Simulation summary

Q: What does HSE give for Cr2K3O8Rb in P-3m1, No. 164 (remark: doubtful)?
A: The computed band gap Eg is 4.37 eV.